DFT results

r²SCAN+rVV10//rev-vdW-DF2 gives the reaction H2* → 2 H* on Al/Ni-terminated NiAl(110) precovered with 8.5 Cl per nm² (0.94 nm² cell) (remark: the same calculation in rev-vdW-DF2 missed its lab check on clean surfaces' barriers) an activation barrier from the adsorbed reactant of 0.62 eV, a reverse activation barrier from the separately adsorbed products of 0.19 eV, an energy of the transition state relative to the gas-phase reactant of 0.58 eV and an energy of the transition state less that on the clean surface, both relative to the gas of 0.61 eV.
ωB97X-D3(BJ) gives gaseous GeF2Br (name: bromodifluorogermyl radical) a Hirshfeld charge on the Ge atom of 0.51 e, a Hirshfeld charge on each F atom of -0.22 e, a Hirshfeld charge on the Br atom of -0.07 e, a Hirshfeld spin population on the Ge atom of 0.62, a Hirshfeld spin population on each F atom of 0.09 and a Hirshfeld spin population on the Br atom of 0.21.
HSE06 gives substitutional Zn (Zn_{C}) in C (Fd-3m) (in its lowest form at each charge) (remark: the spin is unsure) a relaxation volume (charge 0) of 10.0 Å³, a slope of the formation energy with tensile biaxial strain in the (001) plane (charge 0, minimum over orientations) of -567 meV/%, a slope of the formation energy with tensile biaxial strain in the (001) plane (charge 0, maximum over orientations) of -488 meV/%, a slope of the formation energy with tensile strain under uniaxial stress along [110] (charge 0, minimum over orientations) of -342 meV/% and a slope of the formation energy with tensile strain under uniaxial stress along [110] (charge 0, maximum over orientations) of -219 meV/%.
optB88-vdW//r²SCAN+rVV10 gives AsH3 adsorbed on bare Si(100), with buckled dimers (p(2×2)) (1.18 nm² cell) (remark: not checked against measurements) a molecular adsorption energy (negative if bound) of -0.87 eV.
rev-vdW-DF2 gives the elementary step CCN* + * → C2* + N* on Al3Ti(110) with Al termination a C-N distance in the transition state (breaking bond) of 1.86 Å, a magnitude of the transition state's imaginary frequency (rigid slab) of 433 cm-1, a net Bader charge on the adsorbate in the transition state of -4.24 e and a zero-point correction to the forward barrier of -0.08 eV.
LAK + Boltzmann transport with a constant relaxation time gives Pb4Pt (P4/nbm) (r2SCAN structure) (remark: the same calculation in r2SCAN missed its lab check on Hall coefficients for a constant mean free path; the mean Hall coefficient's sign depends on the scattering that is assumed) an ordinary weak-field Hall coefficient at 295 K (negative if electron-like) (field along a) of 1.57 ×10⁻¹⁰ m³/C, an ordinary weak-field Hall coefficient at 295 K (negative if electron-like) (field along c) of -3.34 ×10⁻¹⁰ m³/C and an ordinary weak-field Hall coefficient at 295 K (negative if electron-like) (averaged over directions) of -0.070 ×10⁻¹⁰ m³/C.
ωB97M-V//r²SCAN+rVV10 predicts that the reaction O-H* + Hf(OtBu)4 → O-Hf(OtBu)3* + tBuOH (Hf(OtBu)4 = tetrakis(tert-butoxo)hafnium) at a full inhibitor layer of (dimethylamino)trimethylsilane (bound by SiMe3(NMe2) + H* → SiC3H9* + C2H7N; 2.5 per nm²) on amorphous HfO2 with 6.7 OH per nm² (1.19 nm² cell) (remark: not checked against measurements; a surface atom is drawn up, over an unknown barrier; one patch of a glass that a learned potential made; the top may be a constrained point on the way into the layer) has a transition-state energy (relative to the separated reactants) of 0.21 eV and a shift of the transition-state energy by the inhibitor (inhibited less uninhibited surface, each at its best site) of 2.33 eV.
HSE06 on r²SCAN+rVV10 geometries predicts that layered hexagonal phase of AlN containing zinc at 12.5% and titanium at 12.5% of the cation sites, constrained to stay flat (stress-free, one quasi-random Al36Zn6Ti6N48 cell) (remark: this method missed its lab check) has a calculated band gap (counting any defect levels) of 1.66 eV.
LDA gives RuAl (CsCl structure) Σ3 (111)[1-10] STGB containing Co substituted for Al (3.24 solute atoms per nm²) (remark: the functionals differ on the solute's moment) a magnetic moment of the Co solute of 1.21 μB.
HSE06 on r²SCAN geometries predicts that an O atom (bonded to 4 In at 2.10 to 2.23 Å) in amorphous 4:1:1 indium-gallium-zinc oxide (defect-free, quenched sample 2) (remark: such values missed their lab check; a learned potential made the glass; the sign means little, as η is near 1) has a quadrupole coupling C_Q of ¹⁷O of 2.73 MHz.
r²SCAN+rVV10 predicts that an unsupported ultrathin film of rutile-phase GeO2 (P42/mnm) consisting of 9 cation planes parallel to (001) (bare) (remark: not checked against measurements; the k-mesh can miss a band edge) has an electron affinity (from the bulk band edge, mean of both faces) of 4.65 eV.
optB88-vdW//r²SCAN+rVV10 predicts that the reaction HfCp(NMe2)3 → Hf(C5H5)(NMe2)2* + NMe2* (HfCp(NMe2)3 = (cyclopentadienyl)tris(dimethylamido)hafnium) at a full inhibitor layer of acetylacetone (enol) (bound by Hacac → C5H7O2* + ½ H2; 2.5 per nm²), less one molecule per cell, on bare Ru(0001) slab (1.57 nm² cell) (remark: not checked against measurements; from a constrained structure, not a true saddle) has a transition-state energy (relative to the separated reactants) of 0.56 eV, an activation barrier (from the adsorbed state) of 1.81 eV and a shift of the transition-state energy by the inhibitor (inhibited less uninhibited surface, each at its best site) of 2.27 eV.